Relaxed structures from a DFT study of the reaction SiHCl3* → SiHCl2* + Cl* on Si-terminated IrSi(011) (axes b < a < c) precovered with 3.8 PF3 per nm²

They can include metastable forms and reference structures, such as a clean host or a free molecule. Learned potentials proposed many of the starting structures, and made any amorphous part.

A slab (F18Ir48P6Si48), relaxed in rev-vdW-DF2 with the first 48 atoms held:
120
Lattice="13.176 0 0 -5.5698 11.9409 0 0 0 25" pbc="T T F"
Si 6.923 2.416 6
Si -0.296 2.818 6
Si 2.237 5.401 6
Si 8.194 5.803 6
Si -2.449 8.386 6
Si 3.507 8.788 6
Si 6.04 11.371 6
Si -1.179 11.774 6
Ir 0.398 0.6 6.788
Ir 4.62 2.107 6.788
Ir 8.888 3.585 6.788
Ir -0.066 5.092 6.788
Ir 4.201 6.571 6.788
Ir 8.423 8.078 6.788
Ir -0.485 9.556 6.788
Ir 3.737 11.063 6.788
Ir 6.696 0.194 7.05
Ir 10.963 1.672 7.05
Ir 2.009 3.179 7.05
Ir 6.277 4.657 7.05
Ir -2.677 6.164 7.05
Ir 1.59 7.643 7.05
Ir 5.812 9.15 7.05
Ir -3.096 10.628 7.05
Si 2.703 0.961 7.837
Si 8.66 1.364 7.837
Si 11.193 3.947 7.837
Si 3.973 4.349 7.837
Si 6.506 6.932 7.837
Si -0.713 7.334 7.837
Si 1.82 9.917 7.837
Si 7.777 10.319 7.837
Si 12.434 0.724 8.916
Si 5.215 1.126 8.916
Si 7.747 3.709 8.916
Si 0.528 4.111 8.916
Si 3.061 6.694 8.916
Si 9.018 7.096 8.916
Si -1.625 9.68 8.916
Si 4.331 10.082 8.916
Ir 10.131 0.415 9.704
Ir 1.222 1.894 9.704
Ir 5.444 3.401 9.704
Ir 9.712 4.879 9.704
Ir 0.758 6.386 9.704
Ir 5.025 7.864 9.704
Ir -3.929 9.371 9.704
Ir 0.339 10.849 9.704
Ir 3.305 0.002 9.899
Ir 7.537 1.513 9.916
Ir -1.381 2.983 9.901
Ir 2.846 4.487 9.916
Ir 7.103 5.96 9.905
Ir -1.838 7.464 9.902
Ir 2.42 8.953 9.898
Ir 6.655 10.456 9.906
Si 3.512 2.277 10.731
Si 2.645 11.222 10.697
Si 9.477 2.681 10.785
Si -1.136 5.228 10.78
Si 4.799 5.636 10.781
Si 7.364 8.202 10.76
Si 0.089 8.644 10.764
Si -4.601 11.649 10.773
Si 3.898 8.05 11.843
Si -3.188 8.428 11.848
Si 5.337 11.447 11.828
Si 0.091 2.149 11.875
Si 6.18 2.502 11.86
Si 8.557 5.127 11.861
Si 1.474 5.444 11.877
Si -0.781 11.06 11.855
Ir 6.857 0.267 12.527
Ir 10.971 1.892 12.529
Ir -2.501 6.233 12.523
Ir 1.575 7.828 12.504
Ir 6.008 9.203 12.493
Ir -3.116 10.83 12.49
Ir 2.156 3.266 12.602
Ir 6.284 4.859 12.57
Ir 3.352 10.259 12.742
Ir 4.205 1.321 12.778
Ir 8.319 2.832 13.216
Ir -0.48 4.311 13.209
Ir 3.662 5.867 13.184
Ir 8.034 7.28 13.208
Ir -1.028 8.88 13.157
Ir 7.427 11.813 13.203
Si 9.141 0.589 13.301
Si 8.24 9.604 13.327
Si 1.896 1.049 13.419
Si 4.428 3.593 13.402
Si 10.337 4.047 13.397
Si -0.282 6.648 13.387
Si 5.692 7.044 13.388
Si 1.065 10.015 13.385
P 3.066 6.362 15.245
P -1.605 9.347 15.235
P 7.644 2.559 15.313
P 8.307 6.739 15.328
P 6.683 11.601 15.285
P -0.253 3.844 15.352
F 10.888 0.285 15.787
F 1.591 6.343 15.825
F 3.452 7.804 15.761
F -3.077 9.285 15.823
F -1.257 10.798 15.754
F 7.516 1.098 15.911
F 6.261 3.093 15.861
F 9.708 6.345 15.941
F 6.429 10.159 15.883
F -1.079 2.678 16.024
F 1.145 3.508 16.005
F 7.464 5.56 15.956
F 0.009 0.19 16.441
F 8.581 3.137 16.44
F -0.695 4.977 16.358
F 3.742 5.543 16.415
F 7.908 7.824 16.398
F -0.901 8.544 16.401
